DD-PBE0 on HSE06 geometries gives an Ir dopant on a Zn site in wurtzite zinc oxide (charge +1, spin 1, about Cs symmetry, nucleus: Zn with 4 O at 1.96 to 1.97 Å, 3.43 Å from the atom with the most spin, mean of 2 alike) (remark: the isotropic part lacks core polarization) an isotropic ⁶⁷Zn hyperfine coupling a of 2.53 MHz and an axial ⁶⁷Zn hyperfine coupling b (A∥ = a + 2b) of 0.40 MHz.